Computed values

B₂La₅N₆ [C2/m, No. 12] | DFT (r2SCAN) | ε2^inter(0.5 eV): 0.00 | ε2^inter(0.75 eV): 0.71 | ε2^inter(1 eV): 6.4 | ε2^inter(1.25 eV): 4.1 | ε2^inter(1.5 eV): 3.9 | ε2^inter(2 eV): 2.8
Y9Al3O2 [P-3m1] | DFT (r2SCAN) | maximum ρλ over the transport axes: 35.6 ×10⁻¹⁶ Ω m² | transport spin polarization: 4 %
AuInZr₂ [I4/mmm, No. 139] | DFT (r2SCAN) | total magnetic moment per atom: 0.00 Bohr magnetons per atom
PtRh₂Zr [P4/mmm, No. 123] | DFT (r2SCAN) | electronic density of states N(EF) with SO coupling: 0.60 per eV per atom | cohesive energy Ec including the spin-orbit interaction: 6.22 eV atom⁻¹
B₄MoTi [Immm, No. 71] | DFT (r2SCAN) | average Bader volume of Ti: 8.1 Å³ | average Bader volume of Mo: 11.9 Å³ | average Bader volume of B: 7.9 Å³
BaMoO₆V [C2, No. 5] | r2SCAN+U | enthalpy of formation: -2.51 eV atom⁻¹
Cs₂F₈Np [I4/mmm, No. 139] | r2SCAN shifted to the HSE06 gap | n⊥c (λ = 589 nm): 1.50 | index of refraction along c at a wavelength of 589 nm: 1.52
Ga₂InPd₇ [I4/mmm, No. 139] | DFT (r2SCAN) | ε2^inter(3 eV): 11 | ε2^inter(5 eV): 5.3